Relaxed structures from a DFT study of interstitial H near the interface of amorphous Al2O3 on amorphous SiO2

They can include metastable forms and reference structures, such as a clean host or a free molecule. Learned potentials proposed many of the starting structures, and made any amorphous part.

A periodic cell (Al52HO148Si35, charge -1), relaxed in r2SCAN:
236
Lattice="11 0 0 0 11 0 0 0 24.3453" pbc="T T T"
Al 2.36 8.681 0.015
Al 5.329 0.976 0.14
Al 2.514 2.918 0.116
O 2.954 6.17 0.231
Si 7.136 7.419 0.159
O 4.183 8.654 0.243
O 1.045 1.982 0.349
Si 8.921 5.181 0.413
O 4.081 2.167 0.501
Al 6.012 4.8 0.547
O 2.526 10.373 0.638
Al 0.996 0.254 0.778
Al 10.521 2.838 0.85
O 7.666 4.372 1.124
O 6.082 6.552 1.1
O 9.414 1.587 1.15
Al 9.835 7.793 1.209
O 8.068 8.357 1.153
O 1.854 8.043 1.598
O 5.173 0.194 1.744
O 2.616 3.688 1.744
O 9.526 6.079 1.661
Al 4.119 9.771 1.747
Al 2.361 6.355 1.866
O 5.429 4.133 2.045
Al 4.161 2.971 2.165
O 10.896 3.586 2.404
O 0.666 10.894 2.496
Al 8.502 1.326 2.559
O 5.616 8.614 2.62
O 10.495 8.594 2.561
Al 7.333 9.159 2.715
Al 5.392 6.834 2.798
O 7.5 10.888 2.773
O 1.181 5.582 2.915
Al 1.29 9.209 2.853
Al 7.128 4.174 2.992
Al 10.3 5.192 3.027
O 7.08 2.326 3.1
O 3.666 6.513 3.119
Al 1.51 3.729 3.171
O 3.089 9.828 3.181
Al 5.916 0.913 3.269
O 4.415 2.026 3.621
O 8.74 4.442 3.716
O 6.336 5.721 3.831
Al 0.332 0.903 3.907
O 9.622 1.427 3.934
O 1.639 2.054 3.894
O 8.212 8.336 3.948
Al 10.157 8.066 4.271
O 2.783 4.112 4.38
O 10.181 6.323 4.364
O 0.983 8.555 4.461
O 5.504 10.813 4.633
Al 3.027 5.807 4.712
Al 3.81 10.301 4.704
Al 3.149 2.383 4.971
Al 9.415 2.449 5.378
O 10.852 3.449 5.418
Al 9.143 5.268 5.418
O 0.272 10.962 5.424
O 2.989 0.587 5.592
O 3.492 8.823 5.63
O 4.407 5.725 5.745
Al 6.207 6.004 5.697
Al 7.891 8.265 5.725
O 7.95 6.443 5.921
O 9.774 8.642 5.925
O 1.997 6.594 6.037
Al 1.78 8.345 5.976
O 8.38 3.69 6.085
O 6.057 7.792 6.113
O 7.877 10.095 6.078
Al 6.421 0.054 6.2
Al 9.645 10.447 6.352
O 6.481 1.717 6.474
Al 1.586 0.194 6.581
O 9.486 1.268 6.673
O 3.51 3.008 6.668
O 10.268 5.53 6.858
Al 4.673 8.538 6.886
O 6.098 4.625 6.958
Al 7.068 3.176 7.107
Al 10.968 3.953 7.076
Al 4.356 4.578 7.208
O 1.657 9.571 7.337
O 5.503 10.044 7.257
O 1.238 1.509 7.682
O 1.547 4.29 7.702
Al 1.929 6.005 7.756
O 10.04 10.494 8.13
Al 2.509 2.848 8.242
Al 9.959 6.552 8.219
Al 10.464 1.305 8.29
O 3.624 5.921 8.259
O 10.081 3.099 8.387
O 0.741 7.187 8.372
O 3.94 8.74 8.529
O 8.883 7.976 8.615
O 8.4 5.542 8.723
O 7.253 3.154 8.923
O 4.232 3.656 8.976
Al 2.329 9.296 9.022
Al 5.65 9.606 8.988
Al 8.932 9.648 9.2
O 7.296 10.318 9.307
Al 8.852 3.945 9.356
Al 7.634 6.958 9.374
H 10.529 5.681 9.55
O 6.162 7.909 9.612
O 5.034 0.132 9.722
O 1.955 2.697 9.933
Al 5.793 3.604 9.864
O 2.384 10.799 9.971
O 10.816 1.026 10.137
Al 3.768 5.374 10.065
O 1.906 5.424 10.167
Al 0.684 6.763 10.22
O 5.66 5.277 10.39
O 1.898 8.155 10.393
Al 6.658 0.607 10.508
Al 1.551 1.211 10.787
O 9.503 9.872 10.81
O 8.268 1.223 10.869
O 9.514 4.017 10.941
O 4.04 6.844 11.146
O 7.825 6.813 11.116
Al 3.979 10.788 11.09
Si 9.629 0.42 11.161
O 5.907 2.418 11.184
Al 1.612 3.94 11.266
Al 5.88 6.956 11.256
O 10.449 7.355 11.301
Si 2.95 7.945 11.664
O 3.359 4.066 11.765
O 3.72 9.291 11.899
O 5.822 10.87 11.936
O 3.044 0.93 12.069
Si 9.113 7.116 12.134
O 0.922 2.37 12.163
O 7.476 4.037 12.515
Si 9.069 4.285 12.456
O 0.905 4.984 12.518
O 10.141 0.651 12.679
Si 6.374 2.923 12.712
O 6.038 7.704 12.836
O 2.109 7.352 12.893
O 9.263 5.772 13.025
O 8.606 8.264 13.162
Si 10.766 2.025 13.286
Si 3.636 3.921 13.37
Si 6.075 0.181 13.501
O 6.851 1.617 13.55
O 9.738 3.227 13.457
O 5.225 3.725 13.519
Si 1.623 5.947 13.568
Si 3.195 1.013 13.704
Si 7.116 8.372 13.82
O 3.006 2.578 14.062
O 2.977 5.19 14.135
O 4.624 0.433 14.172
O 6.864 9.962 14.161
O 2.1 0.094 14.452
O 0.612 6.355 14.748
O 0.165 1.715 14.817
O 7.106 7.674 15.284
Si 1.03 0.588 15.564
O 0.159 10.369 16.125
Si 10.95 6.486 16.19
O 10.327 7.963 16.442
O 9.758 5.416 16.457
O 1.81 1.249 16.799
Si 6.861 7.804 16.863
O 5.382 7.236 17.206
Si 10.659 9.321 17.245
O 1.112 6.235 17.279
O 7.055 9.386 17.319
O 8.155 1.157 17.63
O 7.776 6.709 17.632
O 1.675 3.689 17.676
Si 8.829 5.502 17.788
O 3.179 8.259 17.872
O 8.193 3.992 17.991
Si 1.854 2.157 18.109
O 9.415 9.924 18.063
Si 7.941 10.552 18.084
Si 1.84 5.189 18.247
O 3.402 5.629 18.247
Si 4.199 7.054 18.257
O 0.72 9.012 18.409
Si 8.019 2.493 18.616
O 3.289 1.953 18.838
O 9.758 6.042 19.012
Si 2.211 8.952 18.957
O 0.741 1.635 19.194
O 2.705 10.442 19.24
O 6.536 2.264 19.261
O 7.265 10.726 19.558
O 1.115 5.194 19.71
O 4.704 7.221 19.804
Si 3.341 0.744 19.919
O 9.069 2.403 19.875
Si 6.357 0.927 20.184
O 4.843 0.427 20.289
Si 10.682 5.708 20.299
O 2.316 8.051 20.302
Si 0.798 1.362 20.808
Si 3.663 7.502 21.029
O 9.725 4.681 21.099
O 2.378 1.156 21.179
O 10.935 0.109 21.323
Si 9.607 3.106 21.25
O 0.007 6.814 21.399
O 0.124 2.616 21.561
O 6.728 1.285 21.677
O 3.406 6.206 21.934
O 4.303 8.684 21.932
O 9.941 8.961 22.179
O 8.633 2.778 22.491
Si 0.045 7.852 22.623
Si 10.143 10.495 22.613
O 8.709 0.179 22.88
Si 7.754 1.477 22.893
O 1.555 8.371 22.892
O 2.566 4.001 23.155
Si 3.485 5.314 23.285
Si 5.055 9.139 23.258
O 5.174 10.705 23.346
O 6.459 8.325 23.391
O 5.038 4.866 23.515
O 8.051 6.244 23.836
O 10.962 10.494 23.994
O 10.542 7.343 24.07
O 6.857 1.733 24.204
O 10.042 4.215 24.22

A periodic cell (Al52HO148Si35, charge -1), relaxed in r2SCAN:
236
Lattice="11 0 0 0 11 0 0 0 24.3453" pbc="T T T"
Al 2.403 8.444 0.036
Al 5.363 0.97 0.144
Al 2.524 2.872 0.094
O 2.861 6.328 0.154
Si 7.189 7.425 0.225
O 1.056 1.93 0.344
O 4.22 8.675 0.34
Si 8.941 5.157 0.424
O 4.09 2.134 0.502
Al 6.019 4.807 0.562
O 2.446 10.297 0.599
Al 0.931 0.196 0.77
Al 10.537 2.805 0.846
O 7.677 4.353 1.12
O 6.121 6.542 1.125
O 9.445 1.544 1.179
O 8.145 8.321 1.233
Al 9.898 7.75 1.257
Al 3.892 9.948 1.649
O 5.178 0.143 1.729
O 2.627 3.686 1.686
O 9.571 6.033 1.675
O 1.884 8.015 1.684
Al 2.391 6.326 1.883
O 5.449 4.101 2.041
Al 4.162 2.974 2.183
O 10.928 3.548 2.395
O 0.67 10.861 2.517
Al 8.511 1.307 2.58
O 10.56 8.522 2.625
Al 7.45 9.112 2.826
O 7.531 10.854 2.8
O 1.217 5.534 2.911
Al 5.492 6.786 2.851
O 5.833 8.481 2.875
Al 1.296 9.169 2.941
Al 7.155 4.124 3.004
Al 10.326 5.139 3.047
O 7.076 2.283 3.093
Al 1.549 3.705 3.133
O 3.754 6.437 3.05
O 3.094 9.82 3.205
Al 5.925 0.847 3.266
O 4.417 1.939 3.578
O 8.778 4.375 3.717
Al 0.309 0.887 3.905
O 6.392 5.621 3.86
O 9.622 1.451 3.964
O 1.585 2.074 3.962
O 8.414 8.406 4.089
O 2.948 4.025 4.226
O 10.228 6.271 4.386
Al 10.223 8.007 4.358
Al 3.172 5.71 4.62
O 0.976 8.588 4.591
Al 3.847 10.226 4.744
O 5.535 10.775 4.66
Al 3.185 2.34 4.943
Al 9.414 2.475 5.408
Al 9.21 5.202 5.448
O 0.228 10.961 5.435
O 3.011 0.576 5.544
O 10.754 3.616 5.495
O 4.492 5.621 5.719
Al 6.269 5.909 5.742
O 3.523 8.759 5.689
O 2.099 6.461 5.795
Al 7.885 8.193 5.806
O 7.989 6.387 5.888
O 8.348 3.681 6.115
Al 1.8 8.26 6.119
O 7.961 10.038 6.113
Al 6.476 0.005 6.209
O 6.099 7.708 6.192
O 9.856 8.432 6.184
Al 9.678 10.485 6.419
Al 1.598 0.275 6.54
O 6.528 1.665 6.487
O 3.461 3.013 6.642
O 9.501 1.294 6.711
Al 4.712 8.485 6.941
O 6.112 4.558 7.036
O 10.228 5.66 6.957
Al 7.089 3.118 7.172
Al 10.884 4.071 7.188
Al 4.373 4.528 7.208
O 1.764 9.752 7.324
O 5.568 9.986 7.262
Al 1.995 5.997 7.529
Al 10.25 7.27 7.641
O 1.216 1.567 7.662
O 1.507 4.331 7.721
O 1.065 7.504 7.71
Al 2.467 2.877 8.24
O 3.611 5.899 8.216
O 10.062 10.511 8.175
Al 10.478 1.347 8.327
O 10.049 3.126 8.444
O 8.877 8.068 8.561
O 3.966 8.746 8.572
O 8.212 5.43 8.822
O 7.233 3.025 8.986
O 4.183 3.636 8.96
Al 2.34 9.354 8.97
Al 5.671 9.611 9.009
H 10.598 6.47 9.22
Al 8.894 9.708 9.23
O 7.288 10.4 9.315
Al 8.806 3.953 9.428
Al 7.766 6.951 9.38
O 6.242 7.916 9.589
O 5.016 0.146 9.697
Al 5.762 3.62 9.839
O 1.889 2.728 9.935
O 2.363 10.835 9.969
Al 3.698 5.378 10.058
O 10.788 1.042 10.174
O 1.799 5.46 10.19
O 1.802 8.168 10.297
O 5.571 5.264 10.415
Al 0.605 6.774 10.435
Al 6.624 0.681 10.495
Al 1.533 1.233 10.799
O 9.479 9.877 10.839
O 8.248 1.24 10.95
O 9.686 4.16 10.934
O 3.999 6.904 11.043
O 7.834 6.845 11.148
Al 3.956 10.827 11.064
Si 9.608 0.423 11.207
O 5.821 2.408 11.156
Al 5.865 6.97 11.186
Al 1.53 3.955 11.274
O 10.437 7.35 11.545
Si 2.901 7.979 11.568
O 3.299 4.121 11.729
O 3.642 9.327 11.849
O 5.78 10.901 11.92
O 3.033 0.978 12.052
O 0.902 2.379 12.194
O 7.511 3.97 12.278
Si 9.039 7.11 12.253
Si 9.089 4.298 12.429
Si 6.357 2.949 12.641
O 0.857 4.988 12.564
O 10.15 0.631 12.719
O 2.053 7.354 12.78
O 5.977 7.733 12.782
O 9.141 5.744 13.125
O 8.531 8.274 13.249
Si 10.743 2.025 13.31
Si 3.648 3.994 13.321
O 9.682 3.204 13.436
O 5.252 3.837 13.425
Si 6.03 0.222 13.484
O 6.797 1.665 13.534
Si 1.612 5.985 13.555
Si 3.177 1.078 13.684
Si 7.01 8.399 13.816
O 3.042 2.651 14.034
O 2.993 5.263 14.095
O 4.585 0.469 14.167
O 6.793 9.994 14.154
O 2.065 0.172 14.424
O 0.639 6.428 14.754
O 0.126 1.757 14.856
O 6.958 7.697 15.277
Si 1.02 0.63 15.573
O 0.18 10.394 16.147
Si 10.965 6.523 16.194
O 9.784 5.437 16.455
O 10.328 7.992 16.454
O 1.825 1.286 16.794
Si 6.83 7.823 16.865
O 1.124 6.267 17.285
O 5.375 7.241 17.263
Si 10.66 9.348 17.259
O 7.05 9.403 17.322
O 8.14 1.177 17.614
O 7.787 6.731 17.585
O 1.66 3.716 17.675
Si 8.834 5.525 17.772
O 3.164 8.267 17.9
O 8.195 4.014 17.974
Si 1.848 2.185 18.11
O 9.41 9.956 18.063
Si 7.933 10.575 18.08
Si 1.83 5.21 18.256
O 3.394 5.641 18.29
Si 4.185 7.068 18.298
O 0.706 9.025 18.436
Si 8.009 2.515 18.597
O 3.281 1.996 18.849
O 9.74 6.068 19.013
Si 2.201 8.982 18.974
O 0.734 1.645 19.187
O 6.523 2.291 19.241
O 2.689 10.482 19.21
O 7.263 10.759 19.558
O 1.095 5.207 19.711
O 4.695 7.252 19.84
Si 3.331 0.77 19.91
O 9.055 2.414 19.859
Si 6.341 0.958 20.169
O 4.833 0.434 20.264
Si 10.664 5.721 20.301
O 2.323 8.12 20.342
Si 0.786 1.359 20.8
O 9.708 4.686 21.09
Si 3.651 7.518 21.06
O 2.368 1.167 21.176
Si 9.596 3.111 21.236
O 10.934 0.098 21.313
O 0.009 6.804 21.417
O 0.109 2.612 21.552
O 6.676 1.339 21.668
O 3.356 6.18 21.896
O 4.322 8.612 22.04
O 9.93 8.94 22.165
O 8.624 2.78 22.477
Si 0.048 7.854 22.633
Si 10.109 10.48 22.584
O 8.667 0.168 22.793
Si 7.738 1.481 22.86
O 1.554 8.379 22.9
O 2.527 4.029 23.195
Si 3.435 5.348 23.279
Si 5.083 9.134 23.337
O 5.158 10.707 23.35
O 6.509 8.366 23.484
O 4.976 4.92 23.577
O 8.087 6.251 23.866
O 10.871 10.487 23.991
O 10.576 7.346 24.093
O 6.885 1.723 24.202
O 10.048 4.181 24.219

A periodic cell (Al52HO148Si35, charge -1), relaxed in r2SCAN:
236
Lattice="11 0 0 0 11 0 0 0 24.3453" pbc="T T T"
Al 2.419 8.27 0.107
Al 5.328 0.881 0.19
Al 2.512 2.849 0.192
O 2.876 6.189 0.207
Si 7.151 7.302 0.24
O 4.247 8.49 0.329
Si 8.941 5.039 0.437
O 1.105 1.844 0.472
O 4.056 2.065 0.588
Al 6.019 4.685 0.568
O 2.518 10.083 0.717
Al 1.058 0.069 0.797
Al 10.541 2.686 0.892
O 6.075 6.422 1.141
O 9.392 1.478 1.194
O 7.674 4.253 1.151
Al 9.844 7.673 1.277
O 8.072 8.19 1.285
O 9.62 5.93 1.653
O 1.804 7.771 1.712
O 5.162 0.048 1.771
O 2.623 3.707 1.806
Al 4.051 9.663 1.774
Al 2.37 6.08 1.95
O 5.443 4.008 2.07
Al 4.147 2.894 2.243
O 10.927 3.488 2.416
O 0.676 10.672 2.505
Al 8.496 1.19 2.604
O 10.466 8.441 2.665
Al 5.38 6.684 2.845
O 5.655 8.438 2.754
Al 7.347 9.004 2.849
O 7.506 10.743 2.825
Al 1.285 8.989 2.921
Al 7.127 4.029 3.01
O 7.069 2.182 3.127
Al 10.311 5.06 3.068
O 1.239 5.417 3.17
O 3.674 6.289 3.168
Al 5.907 0.753 3.296
Al 1.472 3.536 3.301
O 3.104 9.579 3.266
O 4.412 1.864 3.639
O 8.742 4.312 3.704
Al 0.33 0.65 3.912
O 9.667 1.29 3.943
O 1.632 1.811 3.861
O 6.341 5.586 3.864
O 8.24 8.267 4.14
O 10.114 6.209 4.361
Al 10.115 7.937 4.399
O 2.789 3.844 4.47
O 0.937 8.428 4.567
O 5.502 10.636 4.642
Al 2.877 5.596 4.758
Al 3.858 9.989 4.812
Al 3.126 2.075 4.953
Al 9.568 2.311 5.388
O 10.998 3.332 5.391
Al 9.086 5.152 5.397
O 0.2 10.758 5.469
O 2.932 0.306 5.578
Al 6.144 5.852 5.701
O 4.321 5.461 5.75
O 3.483 8.583 5.799
Al 7.802 8.097 5.918
O 7.897 6.279 5.982
O 8.515 3.532 6.053
O 1.886 6.41 6.119
Al 1.777 8.152 6.054
O 9.779 8.322 6.201
O 7.906 9.933 6.152
Al 6.419 10.86 6.201
O 5.99 7.572 6.303
O 6.524 1.524 6.448
Al 9.633 10.297 6.473
Al 1.548 10.963 6.612
O 9.501 1.159 6.707
O 3.534 2.624 6.685
O 6.154 4.302 6.672
O 10.213 5.478 6.8
Al 4.445 4.139 6.94
Al 7.207 2.957 7.016
Al 0.043 3.993 7.017
Al 4.546 8.209 7.216
O 5.449 9.857 7.195
O 1.567 9.37 7.445
O 1.685 4.231 7.588
O 1.216 1.336 7.655
Al 9.806 6.823 7.881
Al 1.994 5.973 7.96
O 3.738 6.672 8.02
Al 2.401 2.68 8.128
O 10.001 10.413 8.225
Al 10.455 1.249 8.306
O 10.194 3.089 8.342
O 8.539 8.049 8.507
O 0.507 6.881 8.57
O 7.382 3.193 8.79
O 4.378 4.016 8.753
O 3.897 9.073 8.757
O 8.704 5.68 8.872
Al 5.557 9.892 8.947
Al 2.248 9.346 9.179
Al 8.716 9.68 9.221
O 7.213 10.636 9.19
Al 8.982 3.99 9.301
Al 7.442 6.856 9.434
Al 5.958 3.857 9.635
Al 4.17 5.879 9.58
O 4.97 0.466 9.686
O 6.025 5.633 9.67
O 6.163 8.281 9.679
O 2.057 2.678 9.84
O 2.391 5.55 9.771
O 10.771 1.061 10.143
O 2.274 10.86 10.088
H 0.26 4.801 10.152
Al 6.625 0.873 10.447
Al 0.698 6.572 10.421
O 1.921 8.082 10.495
O 9.276 9.97 10.839
Al 1.493 1.335 10.85
O 8.23 1.385 10.893
Al 1.711 4.178 10.919
O 9.148 3.993 10.986
O 10.259 7.41 11.011
Al 3.953 10.944 11.045
O 5.963 2.853 11.111
O 4.292 6.877 11.15
Si 9.542 0.512 11.161
O 7.652 7.064 11.214
Al 5.905 7.774 11.375
Si 3.123 7.973 11.631
O 4.007 9.294 11.605
O 3.196 3.962 11.833
O 5.826 0.117 11.893
O 0.866 2.559 12.106
O 1.163 5.692 12.053
Si 9.073 7.258 12.067
O 2.989 0.924 12.163
Si 8.956 4.406 12.502
O 10.114 0.77 12.656
Si 6.269 3.236 12.721
O 7.381 4.358 12.829
O 9.362 5.904 12.907
O 6.073 8.233 13.01
O 2.508 7.607 13.077
Si 10.748 2.157 13.238
O 8.724 8.395 13.186
Si 3.461 3.905 13.396
Si 6.13 0.402 13.465
O 6.746 1.897 13.504
O 9.749 3.386 13.466
O 5.065 3.919 13.537
Si 1.704 6.237 13.488
Si 3.214 1.001 13.791
Si 7.3 8.722 13.909
O 2.718 5.149 14.142
O 7.14 10.342 14.134
O 4.672 0.423 14.181
O 3.004 2.548 14.192
O 2.136 0.08 14.563
O 0.553 6.569 14.574
O 0.197 1.779 14.747
O 7.239 7.978 15.342
Si 1 0.655 15.567
Si 10.948 6.59 16.069
O 0.096 10.458 16.134
O 9.771 5.505 16.377
O 10.32 8.044 16.422
O 1.716 1.32 16.837
Si 6.908 7.928 16.907
O 1.152 6.293 17.102
O 5.424 7.345 17.2
Si 10.668 9.381 17.255
O 7.062 9.481 17.444
O 1.684 3.774 17.638
O 7.799 6.766 17.602
O 8.191 1.219 17.662
Si 8.864 5.564 17.733
O 3.247 8.379 17.931
O 8.241 4.048 17.965
Si 1.83 2.254 18.117
Si 1.855 5.293 18.141
O 3.418 5.725 18.138
O 9.45 9.97 18.126
Si 4.236 7.131 18.245
Si 7.99 10.632 18.16
O 0.756 9.014 18.381
Si 8.04 2.565 18.627
O 3.277 2.015 18.813
O 9.784 6.091 18.966
Si 2.223 9.012 19.002
O 0.732 1.806 19.248
O 6.553 2.345 19.276
O 2.617 10.525 19.318
O 1.156 5.347 19.619
O 7.332 10.831 19.638
O 4.708 7.184 19.814
Si 3.331 0.828 19.916
O 9.069 2.46 19.896
O 4.842 0.468 20.21
Si 6.351 1.004 20.194
Si 10.712 5.775 20.255
O 2.349 8.092 20.337
Si 0.809 1.434 20.84
Si 3.669 7.452 21.044
O 9.803 4.713 21.064
O 2.405 1.294 21.191
O 0.022 0.102 21.274
Si 9.58 3.158 21.281
O 10.998 6.863 21.384
O 6.625 1.335 21.718
O 0.049 2.585 21.681
O 3.376 6.126 21.919
O 4.354 8.548 22.013
O 9.958 9.004 22.162
O 8.503 2.9 22.464
Si 0.027 7.872 22.641
Si 10.177 10.544 22.562
O 8.764 0.306 22.767
Si 7.717 1.531 22.877
O 1.557 8.281 22.97
O 2.521 3.948 23.239
Si 3.447 5.261 23.289
Si 5.085 9.027 23.343
O 5.161 10.6 23.406
O 6.516 8.254 23.482
O 4.982 4.803 23.576
O 8.058 6.124 23.894
O 10.971 10.538 23.948
O 10.466 7.365 24.07
O 6.837 1.685 24.223
O 10.055 4.058 24.245

A periodic cell (Al52HO148Si35, charge -1), relaxed in r2SCAN:
236
Lattice="11 0 0 0 11 0 0 0 24.3453" pbc="T T T"
O 2.892 6.263 0.141
Al 2.448 8.185 0.111
Al 5.265 0.976 0.229
Al 2.529 3.005 0.203
Si 7.147 7.356 0.203
O 4.273 8.521 0.335
Si 8.933 5.087 0.403
O 1.159 1.942 0.495
Al 6.014 4.736 0.586
O 4.019 2.171 0.687
O 2.506 10.067 0.708
Al 1.115 0.146 0.755
Al 10.587 2.765 0.896
O 9.396 1.578 1.118
O 7.678 4.3 1.145
O 6.098 6.48 1.14
Al 9.845 7.719 1.241
O 8.082 8.257 1.23
O 9.577 5.983 1.636
O 2.685 4.046 1.686
O 1.859 7.728 1.737
Al 4.039 9.72 1.733
O 5.133 0.115 1.792
Al 2.397 5.955 1.942
O 5.461 4.09 2.114
Al 4.058 3.096 2.332
O 10.966 3.562 2.428
Al 8.507 1.248 2.519
O 0.717 10.762 2.462
O 10.507 8.53 2.582
O 7.496 10.825 2.747
O 5.682 8.497 2.758
Al 1.33 9.043 2.839
Al 7.354 9.092 2.77
Al 5.421 6.742 2.856
Al 7.14 4.082 3.006
Al 10.314 5.14 3.022
O 7.103 2.245 3.129
O 3.719 6.324 3.153
O 3.108 9.713 3.232
Al 5.906 0.862 3.271
O 1.214 5.482 3.277
O 4.423 1.984 3.659
Al 1.23 3.626 3.725
O 8.782 4.26 3.738
O 9.697 1.365 3.841
Al 0.367 0.726 3.868
O 6.422 5.652 3.891
O 1.653 1.902 3.971
O 8.296 8.411 4.055
O 9.992 6.318 4.247
Al 10.164 8.029 4.309
O 2.841 3.956 4.443
O 0.98 8.459 4.493
Al 2.971 5.71 4.746
Al 3.857 10.222 4.732
O 5.541 10.805 4.685
Al 3.218 2.238 5.051
Al 9.454 2.509 5.188
O 10.984 3.518 5.199
Al 9.072 5.277 5.361
O 0.286 10.788 5.379
O 2.992 0.467 5.65
Al 6.179 5.962 5.734
O 3.559 8.755 5.667
O 4.383 5.659 5.774
Al 7.866 8.251 5.794
O 7.941 6.427 6.027
Al 1.86 8.291 5.973
O 8.497 3.696 6.105
O 1.994 6.555 6.135
O 6.06 7.764 6.105
O 9.805 8.341 6.114
O 7.985 10.088 6.087
Al 6.503 0.053 6.231
Al 9.71 10.523 6.327
O 9.62 1.339 6.488
Al 1.53 0.122 6.624
O 6.59 1.705 6.554
O 3.563 2.901 6.723
O 10.312 5.57 6.658
Al 10.998 4.011 6.934
O 6.124 4.57 6.94
Al 4.728 8.528 6.946
Al 7.184 3.18 7.147
Al 4.367 4.522 7.259
O 5.627 10.004 7.283
O 1.703 9.479 7.356
O 1.585 4.254 7.588
Al 9.848 7.002 7.591
O 1.221 1.494 7.652
Al 1.887 5.953 7.879
O 10.257 10.478 7.997
Al 2.447 2.776 8.197
Al 10.286 1.373 8.318
O 10.18 3.241 8.292
O 3.608 5.908 8.308
O 0.49 7.003 8.434
O 8.79 8.247 8.467
O 4.004 8.79 8.571
O 8.781 5.815 8.738
H 8.775 1.141 8.874
O 7.398 3.402 8.943
O 4.314 3.677 8.988
Al 2.417 9.405 9.025
Al 5.704 9.636 9.038
Al 8.98 9.916 9.102
Al 9.027 4.14 9.283
Al 7.818 7.134 9.406
O 7.301 10.356 9.421
O 6.221 7.915 9.598
O 5.062 0.161 9.737
Al 5.884 3.679 9.848
O 1.958 2.754 9.911
O 2.427 10.888 9.964
Al 3.776 5.334 10.098
O 1.776 5.47 10.079
O 10.849 1.106 10.197
Al 0.688 6.901 10.213
O 1.901 8.223 10.317
O 5.651 5.303 10.443
Al 6.694 0.639 10.58
O 9.616 9.914 10.715
Al 1.564 1.271 10.793
O 9.761 4.192 10.864
O 5.948 2.433 11.119
O 7.815 6.797 11.127
O 4.014 6.875 11.112
Al 4.015 10.861 11.11
Si 9.689 0.43 11.212
O 8.251 1.146 11.239
Al 1.535 3.992 11.23
Al 5.885 6.98 11.203
O 10.355 7.279 11.189
Si 2.952 7.995 11.617
O 3.32 4.177 11.675
O 3.708 9.338 11.859
O 5.762 10.954 11.984
O 3.065 0.984 12.09
Si 9.084 7.102 12.142
O 0.98 2.442 12.185
O 7.591 4.015 12.283
Si 9.177 4.307 12.369
O 0.905 5.041 12.52
Si 6.435 2.987 12.622
O 10.333 0.596 12.709
O 2.04 7.422 12.807
O 6.043 7.791 12.772
O 9.275 5.771 13.039
O 8.616 8.284 13.142
Si 10.829 2.029 13.289
O 5.301 3.911 13.328
Si 3.696 4.038 13.271
O 9.75 3.199 13.366
Si 6.073 0.27 13.535
Si 1.636 6.015 13.543
O 6.794 1.735 13.589
Si 3.235 1.106 13.719
Si 7.111 8.443 13.778
O 3.129 2.696 14.014
O 3.038 5.305 14.047
O 6.906 10.04 14.13
O 4.629 0.478 14.237
O 2.119 0.225 14.479
O 0.659 6.409 14.757
O 0.175 1.807 14.852
O 7.072 7.736 15.241
Si 1.043 0.676 15.599
Si 10.967 6.546 16.19
O 0.2 10.43 16.151
O 10.333 8.024 16.42
O 9.788 5.459 16.459
O 1.807 1.335 16.841
Si 6.864 7.854 16.828
O 5.384 7.307 17.199
Si 10.673 9.37 17.249
O 1.119 6.326 17.294
O 7.077 9.431 17.29
O 8.147 1.204 17.64
O 7.78 6.742 17.575
O 1.719 3.788 17.663
Si 8.828 5.535 17.772
O 3.207 8.37 17.909
O 8.18 4.027 17.982
Si 1.86 2.264 18.135
O 9.425 9.979 18.058
Si 7.944 10.594 18.078
Si 1.847 5.279 18.261
O 3.403 5.734 18.278
Si 4.216 7.149 18.27
O 0.714 9.014 18.421
Si 8.001 2.535 18.63
O 3.285 2.03 18.873
O 9.726 6.068 19.019
Si 2.2 9.016 18.991
O 0.725 1.806 19.222
O 6.521 2.29 19.285
O 2.609 10.533 19.272
O 7.244 10.748 19.543
O 1.1 5.25 19.712
O 4.741 7.303 19.811
Si 3.306 0.81 19.942
O 9.041 2.456 19.895
Si 6.328 0.936 20.184
O 4.808 0.437 20.268
Si 10.661 5.751 20.306
O 2.347 8.113 20.334
Si 0.764 1.432 20.816
Si 3.693 7.53 21.04
O 9.73 4.716 21.125
O 10.915 0.126 21.21
O 2.347 1.243 21.2
Si 9.546 3.148 21.289
O 10.98 6.871 21.389
O 6.671 1.242 21.697
O 0.033 2.601 21.655
O 3.445 6.176 21.876
O 4.336 8.642 22.015
O 9.971 9.016 22.199
O 8.491 2.866 22.481
Si 0.048 7.881 22.643
Si 10.167 10.568 22.558
O 8.737 0.268 22.844
Si 7.701 1.504 22.899
O 1.573 8.291 22.971
O 2.557 4.002 23.166
Si 3.479 5.316 23.247
Si 5.072 9.102 23.35
O 6.508 8.322 23.456
O 5.106 10.676 23.455
O 5.005 4.849 23.576
O 8.047 6.17 23.861
O 0.039 10.646 23.888
O 10.491 7.35 24.064
O 6.789 1.728 24.215
O 10.073 4.125 24.237
